Bi-doped m-Hf₀.₅Zr₀.₅O₂ (P21/c), 18.8 cat% Bi, with 4.69% compensating O vacancies (cell and ions relaxed to zero stress, single Hf₁₃Zr₁₃Bi₆O₆₁ SQS cell) was studied in HSE06 (remark: not checked against measurements), where its shortest edge of the pseudocubic cell equals 5.207 Å, its middle edge of the pseudocubic cell equals 5.248 Å and its longest edge of the pseudocubic cell equals 5.414 Å.
Within LDA, tetragonal (P42/nmc) HfO2 with Sc on 6.25% of the cation sites and Ta on 6.25% of the cation sites (stress-free, one quasi-random Hf28Sc2Ta2O64 cell) (remark: not checked against measurements) is found to have a shortest edge of the pseudocubic cell of 4.999 Å, a middle edge of the pseudocubic cell of 5.003 Å and a longest edge of the pseudocubic cell of 5.103 Å.
t-phase Hf₀.₅Zr₀.₅O₂ (P42/nmc) with 12.5% Nd (cation-site basis) and 3.12% compensating O vacancies (O-site basis) (cell and ions relaxed to zero stress, single Hf₁₄Zr₁₄Nd₄O₆₂ SQS cell) was studied in LDA (remark: not checked against measurements), where its shortest edge of the pseudocubic cell equals 5.081 Å, its middle edge of the pseudocubic cell equals 5.085 Å and its longest edge of the pseudocubic cell equals 5.109 Å.
Er-doped m-HfO₂ (P21/c), 6.25 cat% Er, with 1.56% compensating O vacancies (εxx = εyy = +2% referred to the polar phase's (001) plane, this phase's own lowest-energy orientation, one SQS realization, Hf₃₀Er₂O₆₃) was studied in PBEsol (remark: not checked against measurements), where its shortest edge of the pseudocubic cell equals 5.132 Å, its middle edge of the pseudocubic cell equals 5.143 Å and its longest edge of the pseudocubic cell equals 5.345 Å.